Calculated properties

InAlP2 (P-6m2, No. 187)
functional: optB88-vdW
remark: doubtful
density of states within about 0.2 eV of the Fermi level: 0.247 states/eV per atom

SiPd (P6_3/mmc, No. 194)
functional: optB86b-vdW
density of states within about 0.2 eV of the Fermi level: 0.508 states/eV per atom

antiperovskite CdCNi3 (Pm-3m)
functional: DFT-PBEsol
density of states within about 0.2 eV of the Fermi level: 0.845 states/eV per atom

Mn3CuZn4 (Cmmm, No. 65)
functional: DFT-PBEsol
density of states within about 0.2 eV of the Fermi level: 0.662 states/eV per atom
spin polarisation near the Fermi level: -46.56 %
largest spin moment on one atom: 2.717 μB